Calculated properties

isolated neutral Pd–Tl atom pair, energies in the center-of-mass system, collision at zero impact parameter, lowest state found
functional: scalar-relativistic LDA
remark: not checked against measurements; lacks spin-orbit coupling, which matters here
distance of closest approach at 1 eV: 1.947 Å
distance of closest approach at 3 eV: 1.875 Å
distance of closest approach at 10 eV: 1.721 Å
distance of closest approach at 30 eV: 1.520 Å
distance of closest approach at 100 eV: 1.256 Å
distance of closest approach at 300 eV: 1.003 Å

isolated neutral Y–Hg atom pair, energies in the center-of-mass system, collision at zero impact parameter, lowest state found
functional: scalar-relativistic PBE0
remark: not checked against measurements
distance of closest approach at 1000 eV: 0.728 Å
distance of closest approach at 3000 eV: 0.529 Å

isolated neutral Ne–Se atom pair, energies in the center-of-mass system, collision at zero impact parameter, lowest state found
functional: scalar-relativistic MP2
remark: not checked against measurements
distance of closest approach at 1 eV: 2.151 Å
distance of closest approach at 3 eV: 1.762 Å
distance of closest approach at 10 eV: 1.372 Å
distance of closest approach at 30 eV: 1.114 Å
distance of closest approach at 100 eV: 0.869 Å
distance of closest approach at 300 eV: 0.660 Å

isolated neutral Y–Os atom pair, energies in the center-of-mass system, collision at zero impact parameter, lowest state found
functional: scalar-relativistic MP2
remark: not checked against measurements
distance of closest approach at 300 eV: 0.942 Å
distance of closest approach at 1000 eV: 0.707 Å

isolated neutral Cr–Se atom pair, energies in the center-of-mass system, collision at zero impact parameter, lowest state found
functional: scalar-relativistic r²SCAN
remark: not checked against measurements
distance of closest approach at 1000 eV: 0.547 Å
distance of closest approach at 3000 eV: 0.3842 Å

an isolated pair of neutral In and Hg atoms, lowest electronic state found, head-on collision, by centre-of-mass energy
functional: scalar-relativistic Hartree-Fock
remark: not checked against measurements
distance of closest approach at 1 eV: 2.481 Å
distance of closest approach at 3 eV: 2.178 Å
distance of closest approach at 10 eV: 1.862 Å
distance of closest approach at 30 eV: 1.583 Å
distance of closest approach at 100 eV: 1.290 Å
distance of closest approach at 300 eV: 1.026 Å

isolated neutral Zn–Pb atom pair, energies in the center-of-mass system, collision at zero impact parameter, lowest state found
functional: scalar-relativistic MP2
remark: not checked against measurements; lacks spin-orbit coupling, which matters here
distance of closest approach at 1 eV: 2.095 Å
distance of closest approach at 3 eV: 1.920 Å
distance of closest approach at 10 eV: 1.672 Å
distance of closest approach at 30 eV: 1.427 Å
distance of closest approach at 100 eV: 1.159 Å

an isolated pair of neutral Nb and Ir atoms, lowest electronic state found, head-on collision, by centre-of-mass energy
functional: scalar-relativistic LDA
remark: not checked against measurements
distance of closest approach at 300 eV: 0.945 Å
distance of closest approach at 1000 eV: 0.718 Å
distance of closest approach at 3000 eV: 0.527 Å

isolated neutral Zn–Rh atom pair, energies in the center-of-mass system, collision at zero impact parameter, lowest state found
functional: scalar-relativistic MP2
remark: not checked against measurements
distance of closest approach at 1000 eV: 0.612 Å

isolated neutral Cd–Ba atom pair, energies in the center-of-mass system, collision at zero impact parameter, lowest state found
functional: scalar-relativistic MP2
remark: not checked against measurements; less sure, as one determinant describes the pair poorly
distance of closest approach at 3000 eV: 0.530 Å

isolated neutral N–Sn atom pair, energies in the center-of-mass system, collision at zero impact parameter, lowest state found
functional: scalar-relativistic Hartree-Fock
remark: not checked against measurements
distance of closest approach at 1 eV: 1.727 Å
distance of closest approach at 3 eV: 1.577 Å
distance of closest approach at 10 eV: 1.377 Å
distance of closest approach at 30 eV: 1.162 Å
distance of closest approach at 100 eV: 0.890 Å
distance of closest approach at 300 eV: 0.660 Å

an isolated pair of neutral Rb and Ba atoms, lowest electronic state found, head-on collision, by centre-of-mass energy
functional: scalar-relativistic ωB97M-V
remark: not checked against measurements
distance of closest approach at 1 eV: 3.081 Å
distance of closest approach at 3 eV: 2.494 Å
distance of closest approach at 10 eV: 2.044 Å
distance of closest approach at 30 eV: 1.668 Å
distance of closest approach at 100 eV: 1.290 Å
distance of closest approach at 300 eV: 0.973 Å

isolated neutral Be–Cl atom pair, energies in the center-of-mass system, collision at zero impact parameter, lowest state found
functional: scalar-relativistic PBE0
remark: not checked against measurements
distance of closest approach at 1000 eV: 0.2645 Å
distance of closest approach at 3000 eV: 0.1424 Å

isolated neutral Li–I atom pair, energies in the center-of-mass system, collision at zero impact parameter, lowest state found
functional: scalar-relativistic PBE0
remark: not checked against measurements
distance of closest approach at 1000 eV: 0.3395 Å
distance of closest approach at 3000 eV: 0.206 Å

isolated neutral Te–Re atom pair, energies in the center-of-mass system, collision at zero impact parameter, lowest state found
functional: scalar-relativistic Hartree-Fock
remark: not checked against measurements; lacks spin-orbit coupling, which matters here
distance of closest approach at 1 eV: 2.162 Å
distance of closest approach at 3 eV: 2.038 Å
distance of closest approach at 10 eV: 1.828 Å
distance of closest approach at 30 eV: 1.585 Å
distance of closest approach at 100 eV: 1.282 Å
distance of closest approach at 300 eV: 1.011 Å

isolated neutral Mo–Tl atom pair, energies in the center-of-mass system, collision at zero impact parameter, lowest state found
functional: scalar-relativistic ωB97M-V
remark: not checked against measurements
distance of closest approach at 300 eV: 0.987 Å
distance of closest approach at 1000 eV: 0.742 Å
distance of closest approach at 3000 eV: 0.541 Å

isolated neutral Sb–Lu atom pair, energies in the center-of-mass system, collision at zero impact parameter, lowest state found
functional: scalar-relativistic PBE0
remark: not checked against measurements
distance of closest approach at 1000 eV: 0.734 Å
distance of closest approach at 3000 eV: 0.541 Å

isolated neutral P–Cr atom pair, energies in the center-of-mass system, collision at zero impact parameter, lowest state found
functional: scalar-relativistic CCSD(T)
remark: not checked against measurements
distance of closest approach at 3000 eV: 0.2986 Å

isolated neutral Ni–Nb atom pair, energies in the center-of-mass system, collision at zero impact parameter, lowest state found
functional: scalar-relativistic r²SCAN
remark: not checked against measurements
distance of closest approach at 1 eV: 1.651 Å
distance of closest approach at 3 eV: 1.573 Å
distance of closest approach at 10 eV: 1.422 Å
distance of closest approach at 30 eV: 1.237 Å
distance of closest approach at 100 eV: 1.009 Å
distance of closest approach at 300 eV: 0.801 Å

isolated neutral Fe–W atom pair, energies in the center-of-mass system, collision at zero impact parameter, lowest state found
functional: scalar-relativistic MP2
remark: not checked against measurements; lacks spin-orbit coupling, which matters here; less sure, as one determinant describes the pair poorly
distance of closest approach at 100 eV: 1.030 Å

an isolated pair of neutral Pd and Pb atoms, lowest electronic state found, head-on collision, by centre-of-mass energy
functional: scalar-relativistic LDA
remark: not checked against measurements; lacks spin-orbit coupling, which matters here
distance of closest approach at 1 eV: 1.914 Å
distance of closest approach at 3 eV: 1.852 Å
distance of closest approach at 10 eV: 1.712 Å
distance of closest approach at 30 eV: 1.521 Å
distance of closest approach at 100 eV: 1.261 Å

an isolated pair of neutral Mg and Ni atoms, lowest electronic state found, head-on collision, by centre-of-mass energy
functional: scalar-relativistic PBE0
remark: not checked against measurements
distance of closest approach at 1 eV: 1.817 Å
distance of closest approach at 3 eV: 1.635 Å
distance of closest approach at 10 eV: 1.358 Å
distance of closest approach at 30 eV: 1.111 Å
distance of closest approach at 100 eV: 0.868 Å
distance of closest approach at 300 eV: 0.647 Å

isolated neutral Mg–Pd atom pair, energies in the center-of-mass system, collision at zero impact parameter, lowest state found
functional: scalar-relativistic r²SCAN
remark: not checked against measurements
distance of closest approach at 1 eV: 1.750 Å
distance of closest approach at 3 eV: 1.646 Å
distance of closest approach at 10 eV: 1.456 Å
distance of closest approach at 30 eV: 1.239 Å
distance of closest approach at 100 eV: 0.984 Å
distance of closest approach at 300 eV: 0.740 Å

an isolated pair of neutral Tc and Ru atoms, lowest electronic state found, head-on collision, by centre-of-mass energy
functional: scalar-relativistic PBE0
remark: not checked against measurements
distance of closest approach at 1000 eV: 0.683 Å
distance of closest approach at 3000 eV: 0.4842 Å